Within HSE, a F–F defect pair (F_O–F_O) in ordered Hf₀.₅Zr₀.₅O₂ in No. 7 (polar orthorhombic phase, Hf and Zr in alternate (001) planes, charge -1, spin 1/2, on the O site with 1 Hf and 2 Zr at a mean 2.11 Å and the O site with 1 Hf and 2 Zr at a mean 2.11 Å, about C1 symmetry, nucleus: F with 1 Hf at 2.19 Å, 2 Zr at 2.20 to 2.34 Å and 1 O at 2.49 Å, part of the defect, 2.2 Å from the atom with the most spin) (remark: this charge is never the stable one; in a test radical the isotropic part was over 25% off the all-electron value) is found to have a smallest-magnitude principal value of the ¹⁹F hyperfine tensor of 17.3 MHz, an intermediate-magnitude principal value of the ¹⁹F hyperfine tensor of 17.8 MHz, a principal fluorine-19 hyperfine coupling of greatest magnitude of 113 MHz and a core spin-polarization component of the ¹⁹F isotropic HFCC of -18.6 MHz.